KSr5Mn6O18 [Cmcm] by r²SCAN → density ρ 5.22 g/cm³, energy of cohesion 5.14 eV atom⁻¹, D(EF) 0.457 per eV per atom
WP [I41md] by r²SCAN → density ρ 12.32 g/cm³, formation energy with respect to competing phases 45 meV/atom, energy of cohesion 6.06 eV atom⁻¹, D(EF) 0.53 per eV per atom [experiment: WP (MnP type, Pnma): density = 12.06 g/cm³ (direct density measurement)]
Zn3BeSe4 [P-4m2] by r2SCAN+rVV10 → density ρ 5.14 g/cm³, formation energy with respect to competing phases 20 meV/atom, energy of cohesion 3.30 eV atom⁻¹
Ni5O8 [R-3m] by r2SCAN+U → density ρ 5.25 g/cm³, formation energy with respect to competing phases 59 meV/atom
Cs4Li4Cu2Ga2Se5S3 [C2] by r²SCAN → density ρ 4.35 g/cm³, formation energy with respect to competing phases 29 meV/atom
trivanadium silicide (V3Si) [P4_2/n] by r²SCAN → density ρ 5.62 g/cm³, formation energy with respect to competing phases 126 meV/atom, energy of cohesion 5.05 eV atom⁻¹, D(EF) 0.66 per eV per atom [experiment: V3Si (Pm-3n): density = 5.62 g/cm³]
CsY3F10 [Fm-3m] by r2SCAN+rVV10 → density ρ 4.98 g/cm³, formation energy with respect to competing phases 6 meV/atom, energy of cohesion 5.97 eV atom⁻¹
ScCoRu [P4_122] by r²SCAN → density ρ 7.58 g/cm³, formation energy with respect to competing phases 15 meV/atom, energy of cohesion 5.37 eV atom⁻¹, D(EF) 0.84 per eV per atom